wurtzite zinc(II) selenide (P63mc) by LDA => mean electron effective mass 0.10 electron masses [experiment: ZnSe (zincblende, F-43m): electron mass = 0.14 m_e]
Sn3GeO4 (Cm), at 4 GPa by GLLB-SC => mean electron effective mass 0.29 electron masses
Pb2SnTiO6 (R3m), -0.8% uniaxial strain along [0001] by PBE => mean electron effective mass 0.92 electron masses
KLuS2 (potassium lutetium sulfide) (R-3m) by LDA => mean electron effective mass 0.52 electron masses
BaCaYBiO6 (F-43m) by LDA => mean electron effective mass 0.37 electron masses
Zn8S2Se3Te3 (Pm), -1.5% biaxial strain in the (001) plane by PBEsol (remark: doubtful: the gap is so narrow that the bands may be inverted) => mean electron effective mass 0.07 electron masses
In6WO12 (R-3) by LDA => mean electron effective mass 0.25 electron masses
MgCd2ZnO4 (P3m1) by r²SCAN => mean electron effective mass 0.17 electron masses